orthorhombic Cs₄FeRuO₆ (Amm2) by r²SCAN+U → volume 19.9 A^3/atom
tetragonal TaNb₂Sn (P4̄m2) by r2SCAN → ρ 10.83 g/cc, signed distance to the hull of all other phases (positive above) 1 meV/atom, cohesive energy per atom 6.20 eV/atom, total density of states (TDOS) at EF 1.25 per eV per atom
rhombohedral Ag₇Mg₃Co₇Pt₃Au₆O₂₆ (R3) by r²SCAN+U → bulk modulus K 171 GPa
rhombohedral LuCuZn₂Te₄ (R3m) by r²SCAN+rVV10 → calculated bandgap 0.77 eV